Compound; Symmetry; Method; Bulk elastic modulus [GPa]
CrWO3F3; R3; r²SCAN; 31
CsAuO (cesium gold oxide); No. 139; r²SCAN+rVV10; 30
LaCuOSe; No. 129; r²SCAN+rVV10; 87
Ni3CuBe2Si2 (nickel copper beryllium silicide); No. 115; r²SCAN; 202
HoThAsSe; No. 160; r²SCAN; 89
NaYMo2O8; P422; r²SCAN; 85
Li-Au-Bi compound Li2AuBi; No. 63; r²SCAN; 33
Sn3(PO4)Br3; R3; r²SCAN+rVV10; 18